First-principles data

formula & space group & method & effective mass of electrons along the crystallographic b axis [mₑ] & effective mass m_n* for electrons 22° away from [101] [mₑ] \\
\hline
NaMnICl2 & P21/m & r2SCAN+U+rVV10 & 9.3 & 35 \\